Computed values

Pb2CoTeO6 (#148) / r2SCAN+U / average atomic basin volume of lead from Bader analysis: 19.2 Å3 / average atomic basin volume of cobalt from Bader analysis: 9.0 Å3 / average atomic basin volume of tellurium from Bader analysis: 8.3 Å3 / average atomic basin volume of oxygen from Bader analysis: 12.3 Å3
La8Ga2Ge (#12) / r²SCAN / ωp: 2.17 eV / √⟨v_F²⟩: 2.44 ×10⁵ m/s / ρ0 × λ: 27.5 ×10⁻¹⁶ Ω m² / ωp,min: 2.04 eV / ωp,max: 2.38 eV / figure of merit ρλ along the optimal transport axis: 24.7 ×10⁻¹⁶ Ω m²
Co3FeS4 (#215) / r²SCAN / modulus of elasticity in shear: 29.6 GPa / elastic modulus: 72.7 GPa / Poisson's ratio ν: 0.23 / ρ: 4.13 g/cm3 / bulk modulus under hydrostatic loading: 44.8 GPa / universal anisotropy index (5G_V/GR + KV/KR − 6): 0.16
Sc2TiZn (#123) / r²SCAN / nearest-neighbour bond length d(Sc–Zn): 2.91 angstrom / nearest-neighbour bond length d(Sc–Ti): 3.07 angstrom
Ra3MnSn2O9 (P-3m1) / r2SCAN+U / O 2p orbital occupancy per atom: 5.2 / centroid of the occupied O 2p PDOS (E_VBM = 0): -1.72 eV
Co5Si3 (#193) / r²SCAN / volume-specific absorption cross-section σ_abs/V of a small sphere in H₂O (400–700 nm): 15 μm²/μm³ / volume-specific absorption cross-section σ_abs/V of a small sphere in H₂O (700–1350 nm): 5.9 μm²/μm³
PbNdInCl6 (#163) / r2SCAN+rVV10 / energy spacing of the two uppermost valence bands: 0.00 eV
Th2RuPt3Si4 (P-4m2), 99Ru Mössbauer spectrum / r²SCAN / isomeric shift of ruthenium referred to Ru metal: -0.40 mm/s / Ru quadrupole coupling constant: -1.01 mm/s / zz component of the Ru electric-field-gradient tensor in its principal axis system: -13.1 ×10²¹ V/m² / EFG asymmetry parameter η at the Ru site: 0.00
YRh5In4 (#123) / r²SCAN (remark: elastically unstable) / ρ: 10.3 g/cm3
RaH2SiP4O14 (P-1) / r²SCAN / electron effective mass for density of states calculations: 0.51 m0 / NC (300 K): 9.2e+18 cm^-3 / energy difference between the first and second conduction bands: 1.74 eV / effective mass of a hole (m*h): 8.4 m0 / mdh*: 12 m0 / effective density of states in the valence band at room temperature: 1e+21 cm^-3
AgS (#194) / r²SCAN / calculated electronic band gap: 0.00 eV
Pd2In2Sn (#59) / r²SCAN / reflectance at 450 nm: 63 % / reflectance at 550 nm: 61 % / reflectance at 633 nm: 65 % / reflectance at 650 nm: 65 %
B6H10 (#36) / r2SCAN+rVV10 / ΔHf: -0.03 eV per atom
Mn2Sb3Te (Pm) / r²SCAN / average Bader charge of Mn: 0.69 e / average Bader charge of Sb: -0.27 e / average Bader charge of Te: -0.57 e
C8H6FKO3 (#14) / r2SCAN+rVV10 shifted to the HSE06 gap / long-wavelength limit of the optical refractive index n∞: 1.67 / optical dielectric constant: 2.80 / real refractive index (589 nm): 1.71 / zero-frequency electronic birefringence Δn(0): 0.176 / birefringence at a wavelength of 589 nm: 0.194 / νd: 29
NiV2O4(SeO3)2 (P-1) / r2SCAN+U shifted to the HSE06 gap / direct optical absorption onset E_onset at 1 μm⁻¹: 3.44 eV / calculated E_onset − Eg: 0.22 eV / direct optical absorption onset E_onset at 10 μm⁻¹: 3.51 eV / optical absorption coefficient for vertical transitions at a wavelength of 589 nm: 0.00 per μm / ideal solar cell efficiency for a 0.5 μm thick absorber with direct absorption only: 1.4 %
Ca2NdBiO6 (#146) / r2SCAN shifted to the HSE06 gap / long-wavelength limit of the optical refractive index n∞: 2.00 / optical dielectric constant: 3.98 / real refractive index (589 nm): 2.06 / zero-frequency electronic birefringence Δn(0): 0.044 / birefringence at a wavelength of 589 nm: 0.048 / νd: 19
Li5AlO4 (#59) / r2SCAN shifted to the HSE06 gap / a-axis refractive index at 589 nm: 1.60 / refractive index for 589 nm light polarised parallel to the b-axis: 1.63 / refractive index at 589 nm for light polarized along c: 1.60
RbTa3O6(TeO3)2 (#57) / r2SCAN shifted to the HSE06 gap / direct optical absorption onset E_onset at 1 μm⁻¹: 4.83 eV / calculated E_onset − Eg: 0.47 eV / direct optical absorption onset E_onset at 10 μm⁻¹: 5.26 eV / optical absorption coefficient for vertical transitions at a wavelength of 589 nm: 0.00 per μm / ideal solar cell efficiency for a 0.5 μm thick absorber with direct absorption only: 0.0 %
Zr2PtP (#11) / r²SCAN / ωp: 2.93 eV / √⟨v_F²⟩: 3.70 ×10⁵ m/s / ρ0 × λ: 23.5 ×10⁻¹⁶ Ω m² / ωp,min: 1.90 eV / ωp,max: 4.14 eV / figure of merit ρλ along the optimal transport axis: 13.1 ×10⁻¹⁶ Ω m²
NaCo2CrF8 (#65) / HSE06 / maximum absolute local magnetic moment on Co (atomic-sphere integration): 2.65 μ_B / maximum absolute local magnetic moment on Cr (atomic-sphere integration): 2.42 μ_B
SrYPd2 (#123) / r²SCAN / ωp: 4.96 eV / √⟨v_F²⟩: 6.39 ×10⁵ m/s / ρ0 × λ: 14.0 ×10⁻¹⁶ Ω m² / ωp,min: 4.81 eV / ωp,max: 5.03 eV / figure of merit ρλ along the optimal transport axis: 13.9 ×10⁻¹⁶ Ω m²
AcTeCl (#62) / r2SCAN+rVV10 / Ac 6d orbital occupancy per atom: 1.8 / Ac 5f orbital occupancy per atom: 0.4 / centroid of the occupied Ac 5f PDOS (E_VBM = 0): -2.81 eV / Te 5s orbital occupancy per atom: 1.6 / centroid of the occupied Te 5s PDOS (E_VBM = 0): -9.85 eV / Te 5p orbital occupancy per atom: 4.5
PtZn4 (#229) / r²SCAN / αs (opaque sample): 43 % / VLT (10 nm film): 10 % / mean imaginary part of the interband dielectric function from 800 to 2500 nm: 4.4
LaAgSn (#186) / r²SCAN / αs (opaque sample): 47 % / VLT (10 nm film): 24 % / width of the energy range where the principal components of Re ε differ in sign: 0.00 eV / mean imaginary part of the interband dielectric function from 800 to 2500 nm: 18
Ti4FeIr (#123) / r²SCAN / saturation magnetic polarisation Js: 0.032 T / spin polarization of the density of states at the Fermi level: -13 %
HfZrPd2Cu2In2 (P-4m2) / r²SCAN / nearest-neighbour bond length d(Cu–In): 2.79 angstrom / nearest-neighbour bond length d(Hf–Cu): 2.79 angstrom / nearest-neighbour bond length d(Hf–Pd): 2.79 angstrom / nearest-neighbour bond length d(Pd–In): 2.79 angstrom / nearest-neighbour bond length d(Zr–Pd): 2.82 angstrom
Na3LiP2O7 (#20) / r²SCAN / Pugh ratio (K/G): 1.87 / longitudinal sound velocity vL: 5.81 km/s / transverse sound velocity: 3.25 km/s / Debye velocity: 3.61 km/s / Debye temp.: 474 K / minimum lattice thermal conductivity: 1.3 W/mK
Ba2CaPt4Sn3 (P-4m2) / r²SCAN / abs(CQ) for Ca: 3.31 MHz / Ca NQR frequency ν_NQR (highest line): 0.709 MHz
Na(H2SeO3)(HSeO3) (#7) / r²SCAN / me* (4° from [100]): 0.97 m0 / electron effective mass at 4° from the normal to the ab plane: 7.8 m0 / me*[010]: 14 m0
Hg2Ga2IBr (Pmc21) / r2SCAN+rVV10 / Hg 5d orbital occupancy per atom: 10 / centroid of the occupied Hg 5d PDOS (E_VBM = 0): -6.85 eV / Ga 4s orbital occupancy per atom: 1.9 / centroid of the occupied Ga 4s PDOS (E_VBM = 0): -4.66 eV / Ga 4p orbital occupancy per atom: 1.4 / I 5p orbital occupancy per atom: 5.1
MnScBr6 (#12) / r2SCAN+U+rVV10 / ΔHf: -1.35 eV per atom